DFT results

Calculations on zinc sulfide in P3m1 (+2% biaxial (10-10) strain at constant perpendicular cell length) with HSE yield a lowest optical phonon at the zone centre (negative if imaginary) of 27.71 cm⁻¹.
With GGA-PBEsol, we obtain for TiRu7 in Fmm2 a lowest optical phonon at the zone centre (negative if imaginary) of 123.1 cm⁻¹, an electron-phonon coupling constant λ of 0.599 and an electrons' mean free path at 300 K of 3.871 nm.
Calculations on 1T-VSe2 in P-3m1 (+1.5% shear strain between [1-100] and [11-20]) with r2SCAN+D3(BJ) yield a lowest optical phonon at the zone centre (negative if imaginary) of 138.2 cm⁻¹.
Calculations on Al1 Cu4 Zr1 in F-43m with PET-MAD-S 1.6 (machine-learned potential) yield a lowest optical phonon at the zone centre (negative if imaginary) of 102.7 cm⁻¹.
With SG4, we obtain for NiAs-type PtSn (+1.5% biaxial strain parallel to (0001)) a lowest optical phonon at the zone centre (negative if imaginary) of 70.00 cm⁻¹.
Calculations on K3AgBr2 in I4/mmm with GGA-PBEsol yield a lowest optical phonon at the zone centre (negative if imaginary) of 23.26 cm⁻¹, a mean electronic relative permittivity of 3.609 and a long-wavelength refractive index (mean over directions) of 1.900.
With GGA-PBEsol, we obtain for As1 B6 N5 in Pmm2 a lowest optical phonon at the zone centre (negative if imaginary) of 211.3 cm⁻¹.
Calculations on Au1 Bi1 In2 Sn1 in P3m1 with HISS yield a lowest optical phonon at the zone centre (negative if imaginary) of 36.02 cm⁻¹.